Computed values

We ran r²SCAN on r²SCAN+rVV10 geometries on a surface Zr atom (bonded to 7 O, and to F of the adsorbate; 1.4 Å below the adsorbate-free surface's top heavy atom) beside reacted CF2 (split into CF (on O and Zr) and F (on Zr)) on clean m-ZrO₂(-111) (surface coverage 0.75 nm⁻²) (remark: other products may be lower) and found that its net Bader charge of the zirconium atom in the ground state is 2.64 e and its Q_Bader of Zr (final state, incl. core-hole charge) is 2.69 e.
We ran r²SCAN on the complex formed by a Mg dopant on a Hf site and a Zr dopant on a Hf site in monoclinic hafnium(IV) oxide (P2₁/c) (charge -2, atom: Zr with 7 O at 1.99 to 2.32 Å, part of the defect) and found that its net Bader charge on Zr in the ground state is 2.64 e.